DFT results

Q: What does DFT (r2SCAN) give for Ag₅Se₃ [P1̄, No. 2]?
A: The net magnetization is 0.0 μ_B/atom.